Computed values

Task: estimate the PBEsol result for monoclinic Cd$_2$Hg$_2$SeTe$_3$ [Pm].
Answer: G$_{VRH}$ 13.77 GPa, Hill-averaged Young's modulus 37.36 GPa and Poisson's ratio ν$_H$ in the Hill approximation 0.356

Q: What does Stillinger-Weber (force field) give for orthorhombic CdZn$_4$Se$_3$Te$_2$ [Imm2]?
A: The G$_{VRH}$ is 28.81 GPa, the Hill-averaged Young's modulus is 75.52 GPa, the Poisson's ratio ν$_H$ in the Hill approximation is 0.311, the speed of sound (longitudinal, polycrystalline) is 4.350 km/s, the S-wave velocity of the polycrystalline material is 2.280 km/s and the θ$_D$ from elastic constants is 256.5 K.

Task: estimate the PBEsol result for rhombohedral Mg$_3$Zn$_4$Se$_7$ [R3m].
Answer: G$_{VRH}$ 20.68 GPa, Hill-averaged Young's modulus 55.28 GPa, C$_{11}$ 90.49 GPa and C$_{12}$ 41.00 GPa

Q: What does MACE-MPA-0 (machine-learned potential) give for monoclinic Cs$_2$SrPb$_2$Se$_4$ [C2/m]?
A: The G$_{VRH}$ is 6.58 GPa, the Hill-averaged Young's modulus is 16.90 GPa, the Poisson's ratio ν$_H$ in the Hill approximation is 0.283, the speed of sound (longitudinal, polycrystalline) is 2.060 km/s, the S-wave velocity of the polycrystalline material is 1.133 km/s and the θ$_D$ from elastic constants is 110.9 K.

Q: What does rVV10 give for TaMo3ReS10 [Cm]?
A: The G$_{VRH}$ is 34.28 GPa, the Hill-averaged Young's modulus is 85.30 GPa and the Poisson's ratio ν$_H$ in the Hill approximation is 0.244.

Q: What does PBEsol give for monoclinic MgLi$_2$SiSeS$_3$ [Cm]?
A: The G$_{VRH}$ is 17.49 GPa, the Hill-averaged Young's modulus is 46.30 GPa, the highest Γ-point phonon frequency of the simulation cell is 516.8 cm^-1, the energy of mixing ΔE$_{mix}$ (reference states: MgLi$_2$SiS$_4$ and MgLi$_2$SiSe$_4$, both in space group I-42m) is 2.925 meV atom⁻¹, the Poisson's ratio ν$_H$ in the Hill approximation is 0.324 and the speed of sound (longitudinal, polycrystalline) is 5.238 km/s.

Q: What does r²SCAN give for monoclinic indium niobate [P2/c]?
A: The G$_{VRH}$ is 68.42 GPa, the Hill-averaged Young's modulus is 182.4 GPa, the Poisson's ratio ν$_H$ in the Hill approximation is 0.333, the speed of sound (longitudinal, polycrystalline) is 6.640 km/s, the S-wave velocity of the polycrystalline material is 3.322 km/s and the θ$_D$ from elastic constants is 482.9 K.

Q: What does EAM (force field) give for orthorhombic Ni$_3$CuAl$_2$ [Cmmm] (remark: doubtful: it relaxed to a cell whose proportions differ from the given one's by over 8%)?
A: The G$_{VRH}$ is 23.86 GPa, the Hill-averaged Young's modulus is 63.09 GPa, the Poisson's ratio ν$_H$ in the Hill approximation is 0.322, the speed of sound (longitudinal, polycrystalline) is 3.816 km/s, the S-wave velocity of the polycrystalline material is 1.956 km/s and the θ$_D$ from elastic constants is 277.2 K.